Calculated properties

Within r²SCAN-D4//ωB97X-D3(BJ), the gas-phase protolysis MoO2(acac)2 + N2H4 → MoO2(NH2NH)(acac) + Hacac (Hacac: acetylacetone (enol), acac: acetylacetonate) (remark: the same calculation in ωB97M-V missed its lab check on activation energies; the saddle lies below the separated products) is found to have a 298 K activation enthalpy for the singlet channel measured from the separated-reactant asymptote of 4.5 kJ mol⁻¹. the homogeneous gas-phase protolytic reaction between SiClF₂CH₃ and HF producing SiClF₃ and CH₄ was studied in ωB97M-V//ωB97X-D3(BJ) (remark: this method missed its lab check on activation energies), where its 298 K activation enthalpy for the singlet channel measured from the separated-reactant asymptote equals 145.8 kJ mol⁻¹. Within ωB97M-V//ωB97X-D3(BJ), the gas-phase oxidative addition NbHCp2 + H2O → NbH2Cp2(OH) (remark: this method missed its lab check on activation energies) is found to have a 298 K activation enthalpy for the singlet channel measured from the separated-reactant asymptote of 35.2 kJ mol⁻¹. Within ωB97M-V//ωB97X-D3(BJ), the gas-phase oxidative-addition pathway from PtCl₂(CO)₂ + HF to PtHCl₂F(CO)₂ (remark: this method missed its lab check on activation energies; a far lower saddle may exist) is found to have a 298 K activation enthalpy for the singlet channel measured from the separated-reactant asymptote of 301.8 kJ mol⁻¹. the gas-phase abstraction Pt(MeCp)(CH3)3 + Br → Pt(cyclo[C(CH2)CHCHCHCH])(CH3)3 + HBr was studied in ωB97M-V//ωB97X-D3(BJ) (remark: this method missed its lab check on activation energies; the saddle lies below the separated products), where its enthalpy of activation at 298 K (doublet pathway, from separated reactants) equals 19.1 kJ mol⁻¹. Within PW6B95-D3(BJ)//ωB97X-D3(BJ), the gas-phase protolysis InHF2 + H2 → InH2F + HF (remark: the same calculation in ωB97M-V missed its lab check on activation energies) is found to have a 298 K activation enthalpy for the singlet channel measured from the separated-reactant asymptote of 79.2 kJ mol⁻¹. Within CCSD(T)//ωB97X-D3(BJ), the gas-phase protolysis RuOClF3 + HCl → RuOCl2F2 + HF (remark: the same calculation in ωB97M-V missed its lab check on activation energies; its basis overbinds saddles with such heavy atoms, so the barrier is probably too low) is found to have a 298 K activation enthalpy for the singlet channel measured from the separated-reactant asymptote of 27.5 kJ mol⁻¹. Within CCSD(T)//ωB97X-D3(BJ), the gas-phase oxidative-addition pathway from RhCl₃ + CH₃CH₂I to Rh(C₂H₅)Cl₃I (remark: the same calculation in ωB97M-V missed its lab check on activation energies; a ground state's spin is unsure; backside and radical paths weren't searched; its basis overbinds saddles with such heavy atoms, so the barrier is probably too low) is found to have a 298 K activation enthalpy for the singlet channel measured from the separated-reactant asymptote of 1.0 kJ mol⁻¹. Within CCSD(T)//ωB97X-D3(BJ), the gas-phase reaction between MoOCl₄ and HCOOH yielding the addition product Mo(HCOO)(OH)Cl₄ (remark: not checked against measurements; its basis overbinds saddles with such heavy atoms, so the barrier is probably too low) is found to have a 298 K activation enthalpy for the singlet channel measured from the separated-reactant asymptote of 110.1 kJ mol⁻¹. Within PBE0-D3(BJ)//ωB97X-D3(BJ), the homogeneous gas-phase protolytic reaction between Hf(NH₂)Cl₃ and NH₃ producing Hf(NH₂)₂Cl₂ and HCl (remark: the same calculation in ωB97M-V missed its lab check on activation energies; the saddle lies below the separated products) is found to have a 298 K activation enthalpy for the singlet channel measured from the separated-reactant asymptote of 79.1 kJ mol⁻¹. the gas-phase protolysis Sc(Me-amd)3 + CH3OH → Sc(Me-amd)2(CH3O) + HMe-amd (HMe-amd: N,N'-dimethylacetamidine, Me-amd: N,N'-dimethylacetamidinate) was studied in ωB97M-V//ωB97X-D3(BJ) (remark: this method missed its lab check on activation energies; the saddle lies below the separated products), where its 298 K activation enthalpy for the singlet channel measured from the separated-reactant asymptote equals -50.8 kJ mol⁻¹. Within r²SCAN-D4//ωB97X-D3(BJ), the gas-phase reaction MoCp2 + SiH3NHSiH3 → MoH(N(SiH3)2)Cp2 (second reactant: a molecular model of an imide bridge; surface modeled: silicon nitride) (remark: not checked against measurements) is found to have a 298 K activation enthalpy for the singlet channel measured from the separated-reactant asymptote of 32.5 kJ mol⁻¹. the homogeneous gas-phase protolytic reaction between GaF₃ and CH₃SH producing Ga(CH₃S)F₂ and HF was studied in PBE0-D3(BJ)//ωB97X-D3(BJ) (remark: the same calculation in ωB97M-V missed its lab check on activation energies; the saddle lies below the separated products), where its 298 K activation enthalpy for the singlet channel measured from the separated-reactant asymptote equals -55.8 kJ mol⁻¹. the gas-phase ligand exchange SiBr4 + BCl3 → SiBr3Cl + BBrCl2 was studied in CCSD(T)//ωB97X-D3(BJ) (remark: not checked against measurements; its basis overbinds saddles with such heavy atoms, so the barrier is probably too low), where its 298 K activation enthalpy for the singlet channel measured from the separated-reactant asymptote equals 142.9 kJ mol⁻¹. Within r²SCAN-D4//ωB97X-D3(BJ), the abstraction Ti(CH₃)Cl₃(g) + CH₃(g) → Ti(CH₂)Cl₃(g) + CH₄(g) (remark: the same calculation in ωB97M-V missed its lab check on activation energies) is found to have an enthalpy of activation at 298 K (doublet pathway, from separated reactants) of 16.3 kJ mol⁻¹. Zr(N(CH₃)₂)4 + H → Zr(CH₃NCH₂)(N(CH₃)₂)3 + H₂ (gas-phase abstraction) was studied in PW6B95-D3(BJ)//ωB97X-D3(BJ) (remark: the same calculation in ωB97M-V missed its lab check on activation energies), where its enthalpy of activation at 298 K (doublet pathway, from separated reactants) equals -1.5 kJ mol⁻¹. Within ωB97M-V//ωB97X-D3(BJ), the gas-phase reaction between RuOF₄ and HF yielding the addition product Ru(OH)F₅ (remark: not checked against measurements; spin-contaminated) is found to have a 298 K activation enthalpy for the singlet channel measured from the separated-reactant asymptote of 172.5 kJ mol⁻¹. the homogeneous gas-phase protolytic reaction between Ta(CH₃)(OH)₂Cl₂ and H₂O producing Ta(OH)₃Cl₂ and CH₄ was studied in ωB97M-V//ωB97X-D3(BJ) (remark: this method missed its lab check on activation energies), where its 298 K activation enthalpy for the singlet channel measured from the separated-reactant asymptote equals 15.6 kJ mol⁻¹. the gas-phase ligand exchange SiH2I2 + Si(CH3)3(N(CH3)2) → SiH2IN(CH3)2 + SiI(CH3)3 was studied in r²SCAN-D4//ωB97X-D3(BJ) (remark: not checked against measurements), where its 298 K activation enthalpy for the singlet channel measured from the separated-reactant asymptote equals 92.9 kJ mol⁻¹. the gas-phase reaction between SiH(CH₃)₃ and SiF₂ yielding the insertion product CH₃Si(CH₃)₂SiHF₂ was studied in PW6B95-D3(BJ)//ωB97X-D3(BJ) (remark: the same calculation in ωB97M-V missed its lab check on activation energies), where its 298 K activation enthalpy for the singlet channel measured from the separated-reactant asymptote equals 82.9 kJ mol⁻¹. the gas-phase oxidative addition Ru(Me-amd)2(CO) + CH3OH → RuH(Me-amd)2(CH3O)(CO) (Me-amd: N,N'-dimethylacetamidinate) was studied in ωB97M-V//ωB97X-D3(BJ) (remark: this method missed its lab check on activation energies; part of the path wasn't followed, so the barrier may be higher), where its 298 K activation enthalpy for the singlet channel measured from the separated-reactant asymptote equals 70.7 kJ mol⁻¹. Within ωB97M-V//ωB97X-D3(BJ), the vapor-phase ligand metathesis of W(CH₃)₆ with SiH₂Cl₂ giving W(CH₃)₅Cl and SiH₂ClCH₃ (remark: not checked against measurements) is found to have a 298 K activation enthalpy for the singlet channel measured from the separated-reactant asymptote of 129.7 kJ mol⁻¹. Within PBE0-D3(BJ)//ωB97X-D3(BJ), the gas-phase abstraction In(CH3)3 + O → In(CH2)(CH3)2 + OH (remark: the same calculation in ωB97M-V missed its lab check on activation energies; the saddle lies below the separated products) is found to have an enthalpy of activation at 298 K (triplet pathway, from separated reactants) of -64.9 kJ mol⁻¹. Within PW6B95-D3(BJ)//ωB97X-D3(BJ), the gas-phase oxygen transfer Ir(Me-amd)(CO)2 + N2O → IrO(Me-amd)(CO)2 + N2 (Me-amd: N,N'-dimethylacetamidinate) (remark: the same calculation in ωB97M-V missed its lab check on activation energies; spin-contaminated; a far lower saddle may exist) is found to have a 298 K activation enthalpy for the singlet channel measured from the separated-reactant asymptote of 166.8 kJ mol⁻¹.